{"formula": "pristine W(110)", "case": "reaction HfCl4 → HfCl3* + Cl* at a full inhibitor layer of octylphosphonic acid (bound by OctPO3H2 → PC8H18O3* + ½ H2; 5.4 per nm²), in-plane cell area 1.48 nm²", "xc": "rev-vdW-DF2//r2SCAN+rVV10", "remark": "not checked against measurements; a higher saddle may lie on the way; from a constrained structure, not a true saddle; includes a rearrangement of the surface; the inhibitors move aside, over an unknown barrier", "apparent activation energy relative to the separated reactants [eV]": 1.95, "reaction barrier from the adsorbed state [eV]": 2.39, "TS energy on the inhibited surface relative to that on the uninhibited surface, each at its best site [eV]": 4.57}
{"formula": "a-SiO₂ (4.1 OH/nm²)", "case": "MoO2Cl2 adsorbed on a full inhibitor layer of phenol (bound by phenol + OH* → C6H5O* + H2O; 4.1 per nm²), surface cell area 1.45 nm², p = 10 Pa", "xc": "transition-state theory on optB88-vdW//r2SCAN+rVV10", "remark": "not checked against measurements; one patch of a glass that a learned potential made; the slab has a lower form; with estimated vibrations", "log₁₀ of the equilibrium fractional surface coverage of the undissociated molecule at 400 °C, reactions excluded": -8.8}
{"formula": "a-HfO₂ (6.7 OH/nm²)", "case": "reaction [C8H17O3P]* + HfCl4 → Cl* + [C8H17O3P]HfCl3* at a full inhibitor layer of octylphosphonic acid (bound by OctPO3H2 + OH* → PC8H17O3* + H* + H2O; 5.0 per nm²), in-plane cell area 1.19 nm²", "xc": "ωB97M-V//r2SCAN+rVV10", "remark": "not checked against measurements; one patch of a glass that a learned potential made; the reference layer relaxed to a lower form; the top may be a constrained point on the way into the layer", "apparent activation energy relative to the separated reactants [eV]": 0.86, "reaction barrier from the adsorbed state [eV]": 1.27}
{"formula": "pristine Ru(0001)", "case": "reaction [C8H17S]* + HfCl4 → Cl* + [C8H17S]HfCl3 at a full inhibitor layer of 1-octanethiol (bound by OctSH → C8H17S* + ½ H2; 5.7 per nm²), in-plane cell area 1.57 nm²", "xc": "r2SCAN+rVV10", "remark": "not checked against measurements; the top may be a constrained point on the way into the layer", "apparent activation energy relative to the separated reactants [eV]": 2.73}
{"formula": "clean (100) surface of TiN", "case": "dicarbonyl(cyclopentadienyl)(ethyl)ruthenium adsorbed on a full inhibitor layer of aniline (bound by aniline → C6H6N* + ½ H2; 4.5 per nm²), less one molecule per cell,, surface cell area 1.78 nm², p = 10 Pa", "xc": "transition-state theory on optB88-vdW//r2SCAN+rVV10", "remark": "not checked against measurements; with estimated vibrations", "log₁₀ of the equilibrium fractional surface coverage of the undissociated molecule at 250 °C, reactions excluded": -4.9}